Simulation summary

aqueous species Fe(C6H5O7)(OH)(H2O)2²⁻, octahedral, quintet, ligand bound by 1 alcohol OH and 2 carboxyl O, protonated at coordinated alcohol O; ligand, in any protonation state: citrate by B3LYP-D4/C-PCM with no outer waters => shortest bond length from Fe to the ligand's carboxyl O 2.132 Å, longest bond length from Fe to the ligand's carboxyl O 2.173 Å, bond length from Fe to the ligand's alcohol OH 2.195 Å, bond length from Fe to hydroxide 1.960 Å, shortest bond length from Fe to water 2.223 Å, longest bond length from Fe to water 2.321 Å